Calculations on the (1 0 0) surface of Pb2CdSSe2 (I4mm) (8.4 Å thick) with WC (remark: doubtful: it includes the strain energy of another functional's geometry) yield a surface energy of 0.4 J/m².
With DFT (PBEsol), we obtain for a Sn-on-Si substitution in Hf5Si3 (P6_3/mcm) (1 out of 18) a density of states within about 0.4 eV of the Fermi level of 0.491 states/eV per atom.
Calculations on NbV3O8 (C2/m) with hybrid DFT (HSE06) yield a largest spin moment on one atom of 1.929 μB.
Calculations on a Cr-on-Sn substitution in zinc tin antimonide (I-42d) (1 out of 8) with SevenNet-l3i5+D3(BJ) (machine-learned potential) yield a substitution energy of 1.0 eV.
With MACE-MPA-0 (machine-learned potential), we obtain for a Bi-on-Si substitution in Mg2GeSiN4 (Pmn2_1) (1 out of 4) a substitution energy of 5.5 eV.
With DFT (PBEsol), we obtain for ZrTi2N3 (C2/m) a density of states within about 0.4 eV of the Fermi level of 0.396 states/eV per atom.
With SOGGA11, we obtain for Zr3Ti3Ge2P (P-62m) a density of states within about 0.4 eV of the Fermi level of 0.508 states/eV per atom.
With DFT-LDA, we obtain for the (11-20) surface of Ba2Pd6SiAs (R-3m) (10.0 Å thick) a work function of 3.8 eV.
With DFT (PBEsol), we obtain for the (11-20) surface of CoCuSn4 (R-3m) (8.8 Å thick) a surface energy of 0.8 J/m².
With DFT-LDA, we obtain for the (1 0 0) surface of NbRhNi (Amm2) (13.5 Å thick) a density of states within about 0.2 eV of the Fermi level of 0.717 states/eV per atom.
Calculations on the (10-10) surface of TiNbMo4Ru2 (R-3m) (3.8 Å film) with hybrid DFT (HSE06) yield a work function of 3.9 eV.
Calculations on a neutral Mn-on-Mg antisite in a sheet of Mg2MnCl6 (27-atom cell) with hybrid DFT (HSE06) yield an electron affinity of 2.9 eV.
With DFT (r2SCAN), we obtain for a C-on-N substitution (site 1 of 2) in Zr2Ti3RuN6 (C2/m) (4.17% C-doped) (remark: doubtful: the cells may differ in a second way, such as a distortion that only some of them made, so their differences needn't come from the stated change) a mean distance from the doped site to its 6 nearest neighbours of 2.135 Å.
With DFT (r2SCAN), we obtain for Pb substituting for In (site 3 of 4) in LaY2In9 (P4/mmm) (1 in 18) a substitution energy of 0.3 eV.
With DFT (r2SCAN), we obtain for the (11-20) surface of Rb4KH5 (R-3m) (8.3 Å thick) a surface energy of 0.3 J/m².
With hybrid DFT (HSE06), we obtain for a P-on-O substitution (next to 3 Mg and 1 Zn) in MgZnO2 (Pmc2_1) (1 out of 16) (remark: doubtful: it includes the strain energy of another functional's geometry) a substitution energy of 7.0 eV.
Calculations on Ga5Al3Se4S4 (P3m1) with GW (G0W0@r2SCAN) yield a calculated widest gap near the Fermi level of 1.841 eV and a calculated gap between filled and empty levels of 1.841 eV.
Calculations on a (100) film of SrIn2Bi (about 10 Å thick (on the ordered crystal's own axes)) with DFT (PBEsol) yield a work function of 3.5 eV.
Calculations on a Ga-on-Ge substitution (next to 5 Ni and 4 Pt) in PtNi3Ge2 (P4mm) (1 out of 8) with DFT (r2SCAN) yield a substitution energy of -0.4 eV.
Calculations on the (0 0 1) surface of CrAsTe (P2_13) (9.4 Å thick) with DFT (r2SCAN) yield an electron affinity of 4.7 eV.
With hybrid DFT (HSE06), we obtain for a Se-on-N substitution (site 2 of 2) in Y2ScN3 (Immm) (6.67% Se-doped) a calculated widest gap near the Fermi level of 1.074 eV and a calculated gap between filled and empty levels of 0.000 eV.
Calculations on Fe3Co3Pt2 (Fmmm) with EAM (force field) yield a shear modulus (Hill average) of 44.32 GPa, a Young's modulus (Hill average) of 122.8 GPa, a Poisson's ratio (Hill average) of 0.385, a longitudinal speed of sound in a polycrystal of 4.296 km/s, a transverse speed of sound in a polycrystal of 1.857 km/s and an elastic Debye temperature of 273.8 K.
Calculations on Ti3Ni3Ge2Si (P-62m) with HSE12s yield a calculated band gap of 0.0 eV.
With SevenNet-l3i5 (machine-learned potential), we obtain for a neutral vacancy on the Al sublattice (10-fold site) in SrAl (Cmcm) (supercell of 32 atoms, under aluminum-rich conditions) a formation energy of 0.7 eV.